## copper dialuminide (space group I4/mcm), randomly distributed substitutional Ru on Cu sites, 2.9 per 100 lattice sites, or 9% of the Cu sites
DFT (PBEsol) results
RMS atomic displacement from lattice sites: 0.05 Å
maximum principal strain relative to the perfect crystal at equal volume, in any cell, ±2 percentage points: 0.6 %

## cobalt disilicide (space group Fm$\bar{3}$m), randomly located carbon interstitial defects (C_i), 12.1 per 100 lattice sites, begun on the site that a DFT search chose, begun with parallel moments
DFT (PBEsol) results
remark: the interstitials may not be on their most stable site; many defects may have changed form on relaxing; some light atoms bonded to each other; not fully relaxed
RMS atomic displacement from lattice sites: 0.33 Å
maximum principal strain relative to the perfect crystal at equal volume, in any cell, ±2 percentage points: 2.2 %
average number of Si neighbors per interstitial atom: 2.5
average number of Co neighbors per interstitial atom: 2

## wolfram (space group Im$\bar{3}$m), randomly distributed substitutional Ar on W sites, 6.0 per 100 lattice sites
DFT (PBEsol) results
RMS atomic displacement from lattice sites: 0.11 Å
maximum principal strain relative to the perfect crystal at equal volume, in any cell, ±2 percentage points: 0.4 %

## copper (space group Fm$\bar{3}$m), randomly distributed substitutional S on Cu sites, 5.8 per 100 lattice sites
DFT (PBEsol) results
RMS atomic displacement from lattice sites: 0.07 Å
maximum principal strain relative to the perfect crystal at equal volume, in any cell, ±2 percentage points: 0.4 %